Simulation summary

compound  symmetry  theory  remark  energy of mixing ΔE_mix (reference states: AuAg2In2 and AuAg2Sn2, both in space group I4mm) [meV atom⁻¹]
Au2Ag4In3Sn  #38  DFT-HSE06  doubtful: it includes the strain energy of another functional's geometry  3.802